First-principles data

When an antiparallel bilayer of CdI2-type CaCl2 in AbC AcB stacking (sites lettered from the bottom, anions in capitals) is calculated with HSE06 on r2SCAN+rVV10 geometries (remark: not checked against measurements), the calculated energy band gap is 7.10 eV.

We ran PBEsol on Ru substituting for Mo at the coincidence interface of tetragonal MoSi2(110) with Ti-terminated TiN(111) (one solute atom per 0.71 nm², matched at 4:9 surface cells, rotated by 0.1°, TiN strained by 0.9% and 0.6%) (remark: the same calculation in r2SCAN missed its lab check; an idealized interface, with no sites tried inside the TiN; the conductor would break within itself first) and found that its Rice-Wang ΔW_sep per solute, solute retained on the cleaved MoSi2 surface (< 0 embrittling) is -0.77 eV.

We ran r2SCAN molecular dynamics on one impact of a neutral 25 eV Ar atom on clean Mo(110) (perpendicular incidence, nominal impact point 0.1 Å from the topmost Mo, incidence axis 0.10 Å from Mo in the top layer and 1.47 Å from Mo 2.1 Å below that layer, Ts = 0 K, depth zero at the host's topmost atom and increasing into the bulk) (remark: one trajectory, not a mean) and found that its slab kinetic energy at 1.2 fs is 0.00 eV, its slab kinetic energy at 7.1 fs is 0.00 eV, its slab kinetic energy at 13 fs is 0.00 eV, its slab kinetic energy at 19 fs is 0.00 eV, its slab kinetic energy at 25.5 fs is 0.81 eV and its slab kinetic energy at 28.5 fs is 4.41 eV.

When the band of the symmetric Si-C stretch of CH3 bonded to Si (one mode per cell) at the reacting site before the step Cl* + SiMe3* → SiMe3Cl (earlier: SiMe3Cl dissociates at its bond to Cl) on clean Ir(111) (computational cell 1.0 nm² in area) is calculated with rev-vdW-DF2 (remark: not checked against measurements), the IR band intensity per simulation cell (electric field along the surface normal) is 8.8 km/mol.

When Ar transport along the Σ11 (113)/[1-10] symmetric tilt grain boundary in face-centred cubic Rh is calculated with RPBE (remark: the same calculation in r2SCAN missed its lab check), the ΔE_seg (reference: most stable solute site in bulk Rh, negative = segregation favored) is -1.06 eV.

We ran r2SCAN on an In atom (bonded to 5 O; to 4 O without the defect; 2.67 Å from the defect) at interstitial H (charge -1; as a hydroxyl; nearest metals Zn at 2.5 Å, In at 2.6 Å, In at 2.6 Å, In at 2.7 Å and In at 3.1 Å) in In-Zn-O in the amorphous phase (In:Zn at. ratio 5:1) (remark: such values missed their lab check, which had only other elements; a learned potential made the glass; it may ionize in a larger cell; metals trap two of the electrons, and in HSE06 such forms are almost never as stable as charge +1; includes a lasting rearrangement of the glass) and found that its indium-115 quadrupolar coupling C_Q is -191 MHz and its η (EFG) is 0.47.

When antipolar orthorhombic (Pbca) Hf0.5Zr0.5O2 with Al on 3.12% of the cation sites and P on 3.12% of the cation sites (stress-free, one quasi-random Hf15Zr15AlPO64 cell) is calculated with r2SCAN+rVV10 (remark: not checked against measurements), the shortest pseudocubic lattice parameter is 5.009 Å, the intermediate axis length of the pseudocubic unit cell is 5.068 Å and the length of the longest pseudocubic cell edge is 5.233 Å.

When Co migration by the interstitial mechanism in monoclinic ZrO2 in P21/c (path: the lowest for long-range travel within one plane, charge +3) is calculated with r2SCAN (remark: a change of spin could lower the barrier; a rival form or path lies close; not checked against measurements), the volume of migration, defined as +∂Em/∂p is 18.0 Å³.

When an O atom (bonded to 4 Zn at 1.94 to 2.10 Å) in amorphous In-Zn oxide (In:Zn = 1:3) (defect-free, quenched sample 6) is calculated with r2SCAN (remark: such values missed their lab check; a learned potential made the glass), the ¹⁷O NMR quadrupolar coupling parameter C_Q is 2.30 MHz and the η (EFG) is 0.12.

When B(C)–V(Si) in 4H-silicon carbide in No. 186 (at the hexagonal Si site and the quasi-cubic C site, total magnetic moment 1 μB (charge +2) and 0 μB (charge +1), metastable state of charge +1) is calculated with r2SCAN (remark: it has rearranged away from the named sites; a lower state was found; one charge is never the lowest (negative U); the same atoms are lower as another defect; from an extrapolated curve; such barriers missed their lab check, and real ones can be far lower), the classical electron capture barrier at charge +2 from the configuration coordinate diagram is 1.82 eV.

When an unsupported Ø 1.62 nm nanowire with [110] axial orientation, made of tantalum arsenide in No. 109 (58-atom Ta29As29 repeat unit, axial transport at 300 K) is calculated with r2SCAN (remark: not checked against measurements; partly reconstructed from the ideal cut; a lower structure may have been missed), the G_ball is 3.27 G₀, the conductance per unit cross-section in the ballistic limit is 0.122 ×10¹⁵ S/m², the ratio of ballistic conductance per cross-sectional area to that of the bulk is 2.80 and the conductivity relative to bulk at the same constant relaxation time is 0.741.

When an O vacancy in amorphous Sn-Zn oxide (Sn:Zn = 2:1) (mean over 3 sites with 2 Sn + 1 Zn around the O site) is calculated with HSE06 (remark: a learned potential made the glass; not checked against measurements; the RPA puts such levels lower in energy; some of its traps are shallow in r2SCAN, and may ionise in a larger cell), the (0/2+) transition level below the conduction band is -0.64 eV and the depth of the ε(+2/0) transition level below the CBM, after any downhill hop at each charge is -0.81 eV.

When SiH2Cl2* on Mo3Si(110) (Si-terminated) with 14.8 F per nm² pre-adsorbed (slab area 1.35 × 10⁻¹⁴ cm² per cell) is calculated with RPBE//rev-vdW-DF2 (remark: the same calculation in rev-vdW-DF2 missed its lab check on clean surfaces; the surface itself rearranges; the layer rearranges into a lower form than its reference; it may split as it lands; an adsorbed state may be short-lived; may include a further rebuilding of the surface; it binds differently on the clean surface), the coverage-induced change in adsorption energy from the clean surface (positive if weaker) is 0.88 eV.

We ran LAK on r2SCAN geometries on an H atom (neighbours Zn at 1.83 Å (which has 4 O), In at 1.89 Å (5 O), In at 2.28 Å (5 O); nearest O at 2.41 and 2.48 Å) at interstitial H (charge -1; as H on metal; nearest metals Zn at 1.8 Å, In at 1.9 Å, In at 2.3 Å, Zn at 2.8 Å and Zn at 3.2 Å) in In-Zn-O in the amorphous phase (In:Zn at. ratio 1:2) (remark: such values missed their lab check, which had only other elements; a learned potential made the glass; usually not the lowest form at this charge; includes a lasting rearrangement of the glass) and found that its ²H NMR quadrupolar coupling parameter C_Q is -0.037 MHz and its η (EFG) is 0.30.

When Sc–O bond cleavage by HF in the scandium silicate cluster model Sc(OH)2(H2O)-OSi(OH)3 in aqueous solution (3 addl. explicit H2O, 1 M etchant, alt. path (not lowest found), ligand association at the metal first) is calculated with LC-ωPBE-D3(BJ)/SMD//B3LYP-D4 (remark: this method missed its lab check; the metal has fewer neighbors than in many solids, so may react far more easily than its film; the metal may hold too few waters; ωB97M-V's barriers on metals are below measured ones; forms with a further bridge, which can be much lower, were left out), the activation free energy at 25 °C (largest rise from the reactants or any earlier minimum) is 49.5 kJ mol⁻¹.

We ran HSE06 on r2SCAN geometries on an O atom (bonded to 2 In and 1 Ga; 3.51 Å from the defect) at interstitial H (charge +1; as a hydroxyl; nearest metals Zn at 2.4 Å, Ga at 2.5 Å, In at 2.6 Å, In at 2.8 Å and In at 2.9 Å) in amorphous multicomponent oxide with In, Ga and Zn cations in a mole ratio of 4:1:1 (remark: such values missed their lab check; a learned potential made the glass) and found that its ¹⁷O NMR quadrupolar coupling parameter C_Q is 4.88 MHz.